A15 V3Ir (Pm-3n), Sb substituting for V, 1 in 24 by r²SCAN+D3(BJ)+SOC -> mean density of states in a window of roughly ±0.4 eV centred on E_F 0.730 states/eV per atom
Ru2PtAl3 (Cmmm, No. 65), Zn_Al center (14-fold site), 1/12 substitution by DFT-PBEsol -> mean density of states in a window of roughly ±0.4 eV centred on E_F 0.476 states/eV per atom
Zr5SnSb2 (C2/c, No. 15), Zn_Sn center, 1/4 substitution by r²SCAN+SOC -> mean density of states in a window of roughly ±0.4 eV centred on E_F 0.686 states/eV per atom
AuAsTe (P-1, No. 2), neutral As_i center, 30-atom supercell by DFT-PBEsol -> mean density of states in a window of roughly ±0.4 eV centred on E_F 0.362 states/eV per atom
cubic Laves phase TiCo2, Hf_Ti center, 1/8 substitution by DFT-r2SCAN -> mean density of states in a window of roughly ±0.4 eV centred on E_F 1.310 states/eV per atom
SrAg3Ga4 (P4/mmm, No. 123) by DFT (LDA) -> mean density of states in a window of roughly ±0.4 eV centred on E_F 0.399 states/eV per atom
TaNb3C2N2 (P-6m2, No. 187) by DFT-HSE06 -> mean density of states in a window of roughly ±0.4 eV centred on E_F 0.322 states/eV per atom
CoAl2 (Fm-3m, No. 225) by DFT-PBEsol -> mean density of states in a window of roughly ±0.4 eV centred on E_F 0.595 states/eV per atom
Ta3NbCo12 (Cmmm, No. 65), neutral V_Ta center (site 1 of 2), 32-atom supercell by DFT-r2SCAN -> mean density of states in a window of roughly ±0.4 eV centred on E_F 0.659 states/eV per atom, spin polarisation in the vicinity of the Fermi level -82.94 %, total magnetic moment per cell 19.39 Bohr magnetons, maximum local spin moment 1.353 Bohr magnetons
Pt3Au12Ag (P4/mmm, No. 123) by DFT-PBEsol -> mean density of states in a window of roughly ±0.4 eV centred on E_F 0.358 states/eV per atom
Ni5GaBi (P4/mmm, No. 123), neutral Bi_Ni center (12-fold site), 28-atom supercell by r²SCAN+rVV10 -> mean density of states in a window of roughly ±0.4 eV centred on E_F 0.549 states/eV per atom
Sc6P2Te3S (P-1), N substituting for P, 1 in 6 by SG4 -> mean density of states in a window of roughly ±0.4 eV centred on E_F 0.414 states/eV per atom